Calculations on Zn vacancy in ZnAs2 (P43212) (in the growth that favours it most) with r2SCAN with HSE06 band edges (remark: further charges may be stable) yield an energy of defect formation with the Fermi level at the gap centre of 1.43 eV.